Simulation summary

r²SCAN+D3(BJ) predicts that NbW2MoSe8 (Imm2) has a density of states N(E) averaged over approximately E_F ± 0.4 eV of 0.308 states/eV per atom.
r2SCAN predicts that tetragonal AuLi2 (I4_1/amd, no. 141) has a density of states N(E) averaged over approximately E_F ± 0.4 eV of 0.309 states/eV per atom and a relative energy E_rel (reference: Immm structure) of 28.78 meV per atom.
r²SCAN+D3(BJ) gives tetragonal Sn4Ta4TeSe3 (I4mm, no. 107) (ε_biax = +2% in the (001) plane) a density of states N(E) averaged over approximately E_F ± 0.4 eV of 0.381 states/eV per atom and a ⟨σ_∥⟩ (tension positive) of 3.346 GPa.
HISS gives tetragonal TaWB (P4/mbm, no. 127) a density of states N(E) averaged over approximately E_F ± 0.4 eV of 0.280 states/eV per atom, a G_Hill of 213.9 GPa, a Hill-averaged Young's modulus of 524.0 GPa, a c11 of 613.0 GPa, a c12 of 127.7 GPa and a c13 of 204.0 GPa.
PBEsol gives rhombohedral Sc3FeS6 (R-3, no. 148) a density of states N(E) averaged over approximately E_F ± 0.4 eV of 0.385 states/eV per atom, a spin polarization P close to the Fermi level of -86.28 %, a G_Hill of 25.18 GPa, a Hill-averaged Young's modulus of 68.45 GPa, a c11 of 105.0 GPa and a c12 of 54.53 GPa.
optB86b-vdW gives MoMnAs (P4/nmm) a density of states N(E) averaged over approximately E_F ± 0.4 eV of 0.743 states/eV per atom and a maximum site-projected spin moment of 2.905 Bohr magnetons.
r²SCAN-L predicts that triclinic La4PdPt3Si4 (P1, no. 1) (C2 ordered phase) has a density of states N(E) averaged over approximately E_F ± 0.4 eV of 0.641 states/eV per atom.
PBEsol+U predicts that trigonal Ba3TaTi2O9 (P-3m1, no. 164) has a density of states N(E) averaged over approximately E_F ± 0.4 eV of 0.213 states/eV per atom.
HSE06 gives orthorhombic Ti2NbCo8Al (Fmmm, no. 69) (ε_biax = -1% in the (001) plane) a density of states N(E) averaged over approximately E_F ± 0.4 eV of 0.400 states/eV per atom.
PBEsol gives hexagonal LiTaO2 (P-6m2, no. 187) a density of states N(E) averaged over approximately E_F ± 0.4 eV of 0.464 states/eV per atom and an energy relative to the P63/mmc ordering of 618.7 meV per atom.
PBEsol predicts that rhombohedral Mg2Ti3GaO8 (R-3m, no. 166) has a density of states N(E) averaged over approximately E_F ± 0.4 eV of 0.458 states/eV per atom, a spin polarization P close to the Fermi level of 22.27 % and a maximum site-projected spin moment of 0.541 Bohr magnetons.
r2SCAN predicts that trigonal Ge8SiC7 (P3m1, no. 156) (ε_biax = -0.8% in the (0001) plane) has a density of states N(E) averaged over approximately E_F ± 0.4 eV of 0.227 states/eV per atom.